Simulation summary

Compound; System; Method; Remark; Dissociation energy at 0 K [eV]
gas-phase dissociation Se(NEtMe)(OH)⁺ → Se(NEtMe)⁺ + OH; -; ωB97M-V//ωB97X-D3(BJ); "not checked against measurements; the ion is at best metastable"; 2.52
gas-phase dissociation CH2tBu⁻ → tBu⁻ + CH2; parent molecule: neopentyl radical; ωB97M-V//ωB97X-D3(BJ); not checked against measurements; 4.28
gas-phase dissociation CuCp(py)⁺ → CuCp⁺ + pyridine; py: pyridine; ωB97M-V//ωB97X-D3(BJ); "not checked against measurements; the double hybrid and the other functionals disagree"; 2.53
the gas-phase dissociation InH2(OMe)⁻ → InH2⁻ + OCH3; -; ωB97M-V//ωB97X-D3(BJ); not checked against measurements; 2.61
loss of I⁺ from gas-phase MnI(CO)4⁺ leaving neutral Mn(CO)4; -; ωB97M-V//ωB97X-D3(BJ); "not checked against measurements; includes a large, rough spin-orbit shift; far from the other functionals; a ground state's spin is unsure"; 5.80
Ni(CO)2(N2)⁻ + CO dissociation channel of gas-phase Ni(CO)3(N2)⁻ (a loose complex of fragments); -; ωB97M-V//ωB97X-D3(BJ); "not checked against measurements; the double hybrid and the other functionals disagree"; 1.15
gas-phase dissociation EtSH⁺ → CH2CH2SH + H⁺; parent molecule: ethanethiol; ωB97M-V//ωB97X-D3(BJ); not checked against measurements; 8.54
dissociation of LuOF⁻ into LuF and O⁻ in the gas phase; -; ωB97M-V//ωB97X-D3(BJ); not checked against measurements; 4.96
gas-phase Cl-loss channel [NiCl(OH)]⁺ → [Ni(OH)]⁺ + Cl; -; ωB97M-V//ωB97X-D3(BJ); not checked against measurements; 1.63
loss of Cl⁺ from gas-phase SiCl3(NCO)⁺ leaving neutral SiCl2(NCO); -; ωB97M-V//ωB97X-D3(BJ); not checked against measurements; 6.67
gas-phase dissociation WCp2H⁻ → WCp2 + H⁻; -; ωB97M-V//ωB97X-D3(BJ); not checked against measurements; 2.73
gas-phase reaction SiH2I2⁻ → SiH2I⁻ + I; -; ωB97M-V//ωB97X-D3(BJ); not checked against measurements; 1.91